{"compound": "CsSi(P2O7)F", "space_group": "P2_1", "method": "r²SCAN", "bulk modulus divided by modulus of rigidity": 1.71, "vl [km s⁻¹]": 4.66, "vt [km s⁻¹]": 2.67, "Debye sound velocity vD [km s⁻¹]": 2.97, "Debye characteristic temperature [K]": 362, "glass limit of κ_lat [W/(m·K)]": 0.93}
{"compound": "V6WRh", "space_group": "Cmmm", "method": "r²SCAN", "remark": "metallic, and in good metals electrons carry most of the heat", "bulk modulus divided by modulus of rigidity": 3.31, "vl [km s⁻¹]": 5.92, "vt [km s⁻¹]": 2.75, "Debye sound velocity vD [km s⁻¹]": 3.09, "Debye characteristic temperature [K]": 387, "glass limit of κ_lat [W/(m·K)]": 1.1}
{"compound": "TaVIr2", "space_group": "P4/mmm", "method": "r²SCAN", "remark": "metallic, and in good metals electrons carry most of the heat", "bulk modulus divided by modulus of rigidity": 2.17, "vl [km s⁻¹]": 5.21, "vt [km s⁻¹]": 2.78, "Debye sound velocity vD [km s⁻¹]": 3.11, "Debye characteristic temperature [K]": 377, "glass limit of κ_lat [W/(m·K)]": 1.0}
{"compound": "LaRu2IrB2", "space_group": "Cmmm", "method": "r²SCAN", "remark": "metallic, and in good metals electrons carry most of the heat", "bulk modulus divided by modulus of rigidity": 1.96, "vl [km s⁻¹]": 5.88, "vt [km s⁻¹]": 3.24, "Debye sound velocity vD [km s⁻¹]": 3.61, "Debye characteristic temperature [K]": 450, "glass limit of κ_lat [W/(m·K)]": 1.2}
{"compound": "TiNiIrGa", "space_group": "I-4m2", "method": "r²SCAN", "remark": "metallic, and in good metals electrons carry most of the heat", "bulk modulus divided by modulus of rigidity": 2.61, "vl [km s⁻¹]": 5.36, "vt [km s⁻¹]": 2.70, "Debye sound velocity vD [km s⁻¹]": 3.03, "Debye characteristic temperature [K]": 379, "glass limit of κ_lat [W/(m·K)]": 1.1}
{"compound": "RuGe2", "space_group": "C2/m", "method": "r²SCAN", "bulk modulus divided by modulus of rigidity": 1.54, "vl [km s⁻¹]": 5.81, "vt [km s⁻¹]": 3.42, "Debye sound velocity vD [km s⁻¹]": 3.79, "Debye characteristic temperature [K]": 452, "glass limit of κ_lat [W/(m·K)]": 1.1}
{"compound": "TaMnB4", "space_group": "P6/mmm", "method": "r²SCAN", "remark": "metallic, and in good metals electrons carry most of the heat", "bulk modulus divided by modulus of rigidity": 1.20, "vl [km s⁻¹]": 6.86, "vt [km s⁻¹]": 4.31, "Debye sound velocity vD [km s⁻¹]": 4.74, "Debye characteristic temperature [K]": 690, "glass limit of κ_lat [W/(m·K)]": 2.1}
{"compound": "Pb2VO2F5", "space_group": "P-1", "method": "r²SCAN", "bulk modulus divided by modulus of rigidity": 3.09, "vl [km s⁻¹]": 3.43, "vt [km s⁻¹]": 1.63, "Debye sound velocity vD [km s⁻¹]": 1.84, "Debye characteristic temperature [K]": 224, "glass limit of κ_lat [W/(m·K)]": 0.63}